Computed values

When RbAu5 (space group P6/mmm) is calculated with HSE06 (remark: doubtful: it includes the strain energy of another functional's geometry), the formation energy is -0.2 eV per atom. We ran r2SCAN on Ta5Pt (space group Cmmm) and found that its average volume per atom is 17 Å3/atom. When CuNb2Sb3 (space group P-4m2) is calculated with LDA, the compression modulus is 144 GPa. We ran HSE06 on LuHfNbO6 (space group P-31c) and found that its calculated minimum direct band gap is 5.180 eV. When Ni2AuAg (space group Fm-3m) is calculated with AM05, the magnetic moment per atom is 0.1 μB/atom. We ran HSE06 on GeSi7 (space group Pmm2) and found that its calculated minimum direct band gap is 1.263 eV. We ran r2SCAN+D3(BJ) on TaW3Se7Te (space group P3m1) and found that its formation energy is -0.6 eV per atom. When RhPdCuAl (space group F-43m) (+1% biaxial strain parallel to (111)) is calculated with WC, the calculated electronic band gap is 0.0 eV.